## yttrium scandium antimonide Y5ScSb6 (C2/m, No. 12), substitutional Te impurity at the Sb site (TeSb) (site 2 of 2), 1 in every 18 substituted
BLYP results
density of electronic states g(E) within roughly 0.4 eV on either side of the Fermi level: 0.186 states/eV per atom

## PdNi5Te8 (F-43m)
mBEEF results
density of electronic states g(E) within roughly 0.4 eV on either side of the Fermi level: 0.567 states/eV per atom

## cobalt telluride CoTe2 (C2/m, No. 12), (100) facet, 9.6-Å-thick slab
MS-PBEl results
remark: doubtful: it includes the strain energy of another functional's geometry
surface energy γ: 0.5 J/m²

## barium niobium oxide Ba3Nb4O12 (Im-3m, No. 229), neutral interstitial H (H_i), 38-atom host supercell
PBEsol+DMFT results
largest screened d-shell local moment in the paramagnetic phase: 0.170 μB
max. instantaneous d moment: 1.456 μB

## Ba2GeO4 (Ama2)
HSE06 results
a: 8.188 Å
lattice parameter b: 10.11 Å
unit cell dimension c: 6.070 Å
calculated density: 5.437 g/cm3
mean nearest-neighbour distance: 1.989 Å
mean interatomic distance between germanium and its 4 nearest neighbouring atoms: 1.762 Å
expt.: Ba2GeO4 (orthorhombic, Pnma): density = 5.71 g/cm³

## MnAl3, (100) film, about 9 Å thick
HISS results
remark: doubtful
vacuum work function: 3.9 eV

## zinc sulfide ZnS (P3m1, No. 156), substitutional Ca impurity at the Zn site (CaZn) (site 1 of 8), 1 in every 24 substituted
DD-RSH-CAM results
calculated max. energy gap near EF: 4.048 eV
calculated ε(lowest unoccupied) − ε(highest occupied): 4.048 eV
expt.: undoped ZnS (phase not stated): band gap = 3.67 eV (bulk)

## Ag4SnSe5 (I4/m), neutral Ag-on-Sn antisite, 40-atom cell
optPBE-vdW results
density of electronic states g(E) within roughly 0.4 eV on either side of the Fermi level: 0.462 states/eV per atom

## Sc3RuGa2Zn3 (P-62m)
r²SCAN results
calculated density: 6.102 g/cm3
mean nearest-neighbour distance: 2.586 Å
a: 6.495 Å
unit cell dimension c: 4.256 Å
mean interatomic distance between zinc and its 6 nearest neighbouring atoms: 2.603 Å

## Al3As5BGa (R3m, No. 160), (11-20) facet, 5.8-Å-thick slab
HSE06 results
electron affinity (EA): 4.6 eV

## MgHg3S3Se (R3m)
r²SCAN results
a: 4.192 Å
unit cell dimension c: 41.01 Å

## indium aluminum fluoride In2AlF6 (C2/m, No. 12)
PBEsol results
density of electronic states g(E) within roughly 0.4 eV on either side of the Fermi level: 0.061 states/eV per atom

## magnesium beryllium phosphide MgBe2P2 (P-3m1, No. 164)
r²SCAN results
average volume per atom: 14 Å3/atom

## iron ruthenium silver oxide FeRuAg2O8 (I-4, No. 82)
AM05 results
total magnetic moment per atom: 0.1 Bohr magnetons per atom

## GaAl5As3Sb3 (Pm), neutral Sb vacancy (site 3 of 3), 24-atom cell, from the pure elements
HSE06 results
remark: doubtful: it includes the strain energy of another functional's geometry
formation energy: 3.7 eV

## lead oxide PbO (I4/m, No. 87), neutral interstitial Pb (Pb_i), 24-atom supercell, Pb-rich conditions
HSE06 results
remark: doubtful: it includes the strain energy of another functional's geometry
formation energy: 2.7 eV